Calculated properties

Compound & Space group & System & Theory & Remark & Result \\
\hline
Ir(100) with adsorbed CHCHCCHCH & - & - & optB88-vdW//rev-vdW-DF2 & the same calculation in rev-vdW-DF2 missed its lab check & formation energy relative to CH4(g) and H2(g) 3.17 eV \\
2H-MoS2 & P63/mmc & N–N defect pair (N_S–N_S), 2H polytype, at the measured lattice, charge 0, D3h symmetry, local vibrational mode: the highest of 4, mainly a stretch of N-N & RPBE & the structure may be metastable in r2SCAN & wave number within the harmonic approximation 731 cm^-1 \\
clean bixbyite In2O3(111) surface & - & Hf atom (bonded to 4 N, and to O of the surface) of intact adsorbed Hf(NEtMe)4, coverage 0.56 per nm² & r²SCAN ΔSCF on r²SCAN+rVV10 geometries & its lab check passed, but had no case like this; its calibration, in a metal, may not carry over; less sure for a transition metal in a compound & Hf 4f7/2 binding energy (referenced to the vacuum level of the adsorbate-free surface, calibrated to one measured line) 20.90 eV \\
amorphous phase of In-Ga-Zn-O with 2:1:1 cation stoichiometry & - & Zn atom (bonded to 5 O; 3.64 Å from the defect) at interstitial H (charge +1; as a hydroxyl; nearest metals Zn at 2.5 Å, In at 2.5 Å, Ga at 2.7 Å, In at 2.7 Å and In at 2.9 Å) & HSE06 on r²SCAN geometries & such values missed their lab check; a learned potential made the glass; includes a lasting rearrangement of the glass & C_Q(⁶⁷Zn) 14.8 MHz \\
SiO2 on (110)-oriented Si & - & O atom (bonded to 2 Si at 1.62 to 1.66 Å with an angle of 136°; 5.9 Å from the defect's centre; 0.2 Å into the amorphous SiO2 from the interface) at interstitial H (charge -1; 0.3 Å into the Si from the interface) in a stack & HSE06 & one small model of the interface & net charge on O from ground-state IAO population analysis -0.91 e \\
*CH2C(O)CHC(O)O + *O → *CHC(O)CHC(O)O + *OH on Rh(100) & - & - & harmonic transition-state theory on RPBE//rev-vdW-DF2 & - & log10 of the forward rate coefficient in s⁻¹ per surface site at 200 °C, for unit coverages of the reactants -0.6; log10 of the forward rate coefficient in s⁻¹ per surface site at 300 °C, for unit coverages of the reactants 1.7; log10 of the forward rate coefficient in s⁻¹ per surface site at 400 °C, for unit coverages of the reactants 3.3; log10 kb (s⁻¹ per site, unit coverages) at 300 °C 2.5 \\
hydroxyl-terminated monoclinic HfO2 (-111) (terminal OH: 2.3 nm⁻², bridging OH: 2.3 nm⁻², H2O: 2.3 nm⁻²) & - & surface Hf atom (bonded to 7 O, and to F of the adsorbate; 2.4 Å below the adsorbate-free surface's top heavy atom) beside reacted F2 (split into 2 × F (on Hf)), coverage 0.76 per nm² & PBEsol ΔSCF on r²SCAN+rVV10 geometries & its lab check passed, but had no case like this; other products may be lower; less sure for a transition metal in a compound & hafnium 4f7/2 core-electron binding energy shift (ΔCEBE) from the same level in the substrate 0.27 eV \\
ZrC & Fm-3m & dissolved Na, rich limits set by the pure elements or spontaneous vacancies, ignoring other compounds & PBEsol on r²SCAN geometries & not checked against measurements & activation energy for interstitial diffusion at equilibrium under Zr-rich conditions, referenced to the most stable site 2.74 eV; activation energy for interstitial diffusion at equilibrium under C-rich conditions, referenced to the most stable site 3.71 eV \\